Task: estimate the DFT (r2SCAN) result for an O atom (bonded to 2 In and 2 Zn; 3.40 Å from the defect) at interstitial H (charge +1; as a hydroxyl; nearest metals Zn at 2.4 Å, Zn at 2.4 Å, In at 2.6 Å, Zn at 2.8 Å and Zn at 2.9 Å) in In-Ga-Zn oxide (amorphous, 3:1:1 metal atomic ratio) (remark: such values missed their lab check; a learned potential made the glass).
Answer: C_Q(¹⁷O) 4.90 MHz and asymmetry parameter of the nuclear quadrupole interaction 0.03

Q: What does PBE0-D3(BJ) give for gaseous MgCp(SH)?
A: The Mg-C internuclear separation (center-ligand) is 2.301 Å, the Mg-S internuclear separation (center-ligand) is 2.295 Å, the intrinsic atomic orbital partial charge on the central magnesium is 1.61 e and the Q_Bader of the central Mg is 1.65 e.

Task: estimate the transition-state theory on r2SCAN+rVV10 result for the reaction aniline → NHPh* + H* (by N-H scission, opening one of the surface's Si-N bonds) on amorphous Si2N2O surface model with NH2, OH and NH groups at respective areal densities of 1.7, 3.4 and 3.4 nm⁻² (1.18 nm² cell, gas at 10 Pa) (remark: this method missed its lab check on sticking probabilities; its edge-sharing tetrahedra may be unusually reactive; one patch of a glass that a learned potential made; the product can fall back, so it assumes a further step that takes 1 s; the slab has a lower form; with estimated vibrations).
Answer: log10 of the net rate per site in s⁻¹ at 150 °C, for this reaction in the absence of competing ones -11.3, log10 of the net rate per site in s⁻¹ at 250 °C, for this reaction in the absence of competing ones -9.4, log10 of the net rate per site in s⁻¹ at 350 °C, for this reaction in the absence of competing ones -8.3 and log10 of the net rate per site in s⁻¹ at 450 °C, for this reaction in the absence of competing ones -8.8

Task: estimate the HSE06-D3(BJ)//r2SCAN+rVV10 result for MoO2Cl2 adsorbed on a full inhibitor layer of 1,2-ethanedithiol (bound by ethanedithiol + OH* → C2H5S2* + H2O; 2.7 per nm²) on a-Al2O3 slab with 7.2 surface OH per nm² (1.11 nm² cell) (remark: not checked against measurements; includes a rearrangement of the surface; one patch of a glass that a learned potential made; the slab has a lower form).
Answer: energy of molecular adsorption, with negative values meaning bound -1.32 eV

Q: What does ωB97M-V/SMD//B3LYP-D4 give for Si–N bond cleavage in Si(NH2)F2-NH2 (silicon nitride cluster model) via acid hydrolysis with aqueous H3O⁺ (3 further explicit waters, etchant at 1 mol/L, associative path) (remark: this method missed its lab check)?
A: The ΔE_elec of adduct IM4 relative to the isolated reactants is -152.0 kJ/mol, the electronic energy of the fourth transition state relative to the separated reactants (Si-O forms) is -136.5 kJ/mol, the electronic energy change from the separated reactants to the fifth intermediate (an adduct) is -166.3 kJ/mol, the electronic energy of the fifth transition state relative to the separated reactants (Si-N breaks and H transfer) is -96.7 kJ/mol and the Eel(product complex) − Eel(separated reactants) is -198.2 kJ/mol.

Task: estimate the transition-state theory on r2SCAN+rVV10 result for one HF molecule in amorphous SiO2 with one OH group per six Si atoms (Si36O75H6 model) (remark: not checked against measurements; the glass is a bond-switching model; uncertain by an order of magnitude or more; a real film may be far more permeable; in some cells a lower path may be missing).
Answer: median log10 gas permeability over 5 cells (mol·m⁻¹·s⁻¹·Pa⁻¹, dilute limit, 200 °C) -15.3 and median log10 gas permeability over 5 cells (mol·m⁻¹·s⁻¹·Pa⁻¹, dilute limit, 400 °C) -15.3

Q: What does rev-vdW-DF2//r2SCAN+rVV10 give for amorphous InGaZnO4 bearing 6.9 OH per nm², with adsorbed F2 (coverage 0.86 per nm², reacted: split into F (on Ga and Zn) and F (on Ga), 1 F-F bond opened) (remark: not checked against measurements; one small patch, and a learned potential made the glass; the surface is metastable, as it has a lower form)?
A: The reaction energy for chemisorption from the gas, with reaction at the surface (negative = exothermic) is -3.47 eV.

Q: What does DFT (r2SCAN) give for an In atom (bonded to 5 O at 2.06 to 2.27 Å) in In-Ga-Zn oxide (amorphous, 2:1:3 metal atomic ratio) (defect-free, quenched sample 1) (remark: such values missed their lab check, which had only other elements; a learned potential made the glass)?
A: The ¹¹⁵In NMR quadrupolar coupling parameter C_Q is -232 MHz and the asymmetry parameter of the nuclear quadrupole interaction is 0.57.

Q: What does hybrid DFT (HSE06) give for Hf2Ga3 [Fdd2] (r2SCAN structure, axes c < a < b)?
A: The ballistic-limit conductance per cross-sectional area, current crossing the (111) plane is 0.443 ×10¹⁵ S/m².

Q: What does PBE0-D3(BJ)//ωB97X-D3(BJ) give for the gas-phase dissociation CH2=CHCN → CHCHCN + H (parent molecule: acrylonitrile) (remark: not checked against measurements)?
A: The BDE(0 K) is 4.68 eV.

Q: What does PBE0-D3(BJ)//ωB97X-D3(BJ) give for the gas-phase dissociative ionization e⁻ + Hf(MeCp)2Me(OMe) → Hf(MeCp)2(OMe) + CH3⁺ + 2 e⁻ (remark: not checked against measurements)?
A: The thermochemical threshold at 0 K is 12.68 eV.

Task: estimate the r2SCAN on r2SCAN+rVV10 geometries result for a free-standing (111) slab of polar orthorhombic (Pca21) ZrO2 with 8 cation layers (polar axis c, with 4 H2O taken up on each face per 46 Å² cell) (remark: the same calculation in r2SCAN+rVV10 missed its lab check; includes the effect of the field from its faces' net charge).
Answer: adsorption energy per H2O relative to the bare film (negative if favorable) -1.119 eV

Task: estimate the HSE06 on r2SCAN geometries result for La2O3 (lanthana) [P-3m1] (A-type structure, in shear on (11-20) along [0001], other stresses relaxed) (remark: the indices depend on the axes' setting, which may be turned 180° about c from the usual one; on a coarse k-mesh that may miss the band edges).
Answer: Eg at the highest stress reached with r2SCAN 4.61 eV

Task: estimate the harmonic transition-state theory on rev-vdW-DF2 result for Al(CH3)Cl2(a) → AlCl2(a) + CH3(a), IrAl(110), Al/Ir termination (remark: this method missed its lab check on barriers; an earlier saddle may be higher; only an estimate, as no saddle converged).
Answer: log10 of the forward rate coefficient in s⁻¹ at 200 °C 11.1, log10 of the forward rate coefficient in s⁻¹ at 300 °C 11.3, log10 of the forward rate coefficient in s⁻¹ at 400 °C 11.4, log₁₀(k_−1/s⁻¹), reverse step, per site with θ = 1 for each reacting adsorbate, T = 300 °C 9.2 and log10 of the reactive sticking coefficient at 300 °C 0.0

Q: What does DFT (r2SCAN) give for an In atom (bonded to 5 O and 1 H; to 6 O without the defect; 1.88 Å from the defect) at interstitial H (charge -1; as H on metal; nearest metals Zn at 1.8 Å, In at 1.9 Å, Zn at 2.5 Å, In at 2.7 Å and Ga at 3.3 Å) in In-Ga-Zn oxide (amorphous, 3:1:2 metal atomic ratio) (remark: such values missed their lab check, which had only other elements; a learned potential made the glass; usually not the lowest form at this charge; includes a lasting rearrangement of the glass)?
A: The ¹¹⁵In NMR quadrupolar coupling parameter C_Q is 152 MHz and the asymmetry parameter of the nuclear quadrupole interaction is 0.70.

Task: estimate the DFT (LDA) result for the RP-type layered perovskite Ca2ZrO4 ((001) film at 0% biaxial strain, space group Pbca, the ideal Ruddlesden-Popper cell's axes a ≤ b) (remark: the same calculation in r2SCAN+rVV10 missed its lab check; r2SCAN+rVV10 missed a lab check of how strain shifts anatase's soft mode).
Answer: frequency of the a-polarised soft phonon 88 cm-1, soft-mode frequency along the b axis 88 cm-1, soft-mode frequency along the c axis 204 cm-1, soft-mode fraction of the ionic dielectric constant along a 0.16, soft-mode fraction of the ionic dielectric constant along b 0.16 and c-axis soft-mode contribution normalized to the c-axis ionic dielectric constant 0.31

Task: estimate the ωB97X-D3(BJ) result for gaseous RuH2(CO)3 (name: tricarbonyldihydridoruthenium).
Answer: smallest carbon–ruthenium–hydrogen angle 82 deg, widest C–Ru–H angle 175 deg and angle H-Ru-H 87 deg

Q: What does DFT (r2SCAN) give for an O atom (bonded to 3 Ga at 1.81 to 1.94 Å) in In-Ga-Zn oxide (amorphous, 1:4:1 metal atomic ratio) (defect-free, quenched sample 2) (remark: such values missed their lab check; a learned potential made the glass)?
A: The C_Q(¹⁷O) is 3.64 MHz and the asymmetry parameter of the nuclear quadrupole interaction is 0.38.

Q: What does r2SCAN+rVV10 give for the reaction OH* + CF3COOH → O2CCF3* + H2O (surface group's replacement) on hydroxylated monoclinic HfO2(-111), with 2.3 terminal OH and 2.3 bridging OH per nm² (1.31 nm² cell) (remark: not checked against measurements; a barrierless path may exist; a higher saddle may lie on the way; the saddle covers only a later part of the step; the saddle may be that of another motion)?
A: The activation energy from the start of the reaction path is 0.01 eV, the apparent barrier referenced to separated reactants is -1.89 eV, the reverse barrier height with respect to the products in their adsorbed state is 0.32 eV and the overall energy barrier including desorption (largest rise from any state to a later one) is 1.27 eV.

Task: estimate the DFT-PBEsol result for Sb (antimony) [Pm-3m] (r2SCAN structure) (remark: without dispersion, so weakly bound layers or chains may lie too far apart; the lattice has imaginary phonons at 295 K in one or more functionals).
Answer: average carrier speed at the Fermi level 16.3 ×10⁵ m/s

Q: What does BEEF-vdW on rescaled rev-vdW-DF2 geometries give for Ru in place of one Co atom 0.1 Å below the Co/Si-terminated CoSi(100) surface (remark: the same calculation in rev-vdW-DF2 missed its lab check on pure metals; the clean slab may be magnetic)?
A: The Ru_Co defect formation energy (μ_Ru from solid Ru, μ_Co from ferromagnetic bulk Co) is -0.11 eV.

Q: What does DFT (r2SCAN) give for an excess nitrogen atom in a-W2N (mean over cells, at the most stable site) (remark: a learned potential made the glass)?
A: The distance from N to the nearest host atom is 2.07 Å and the coordination number of N is 5.

Q: What does r2SCAN+rVV10 give for a surface Cu atom (bonded to 9 Cu, and to C of the adsorbate; 0.1 Å above the adsorbate-free surface's top heavy atom; one of 2 alike) beside intact adsorbed C2F4 on bare Cu(111) (coverage 1.14 per nm²)?
A: The min. Cu-Cu bond distance is 2.47 Å, the longest Cu-Cu bond distance is 2.66 Å and the length of the Cu-C bond to the adsorbed species is 1.98 Å.

Task: estimate the scalar-relativistic CCSD(T) result for a pair of neutral S and Zr atoms in vacuum (lowest electronic state found, relative to the separate atoms) (remark: not checked against measurements).
Answer: V(r = 1.3 Å) 31.03 eV, V(r = 1.4 Å) 18.61 eV, V(r = 1.5 Å) 9.827 eV, V(r = 1.6 Å) 3.914 eV, V(r = 1.8 Å) -2.635 eV and V(r = 2 Å) -5.136 eV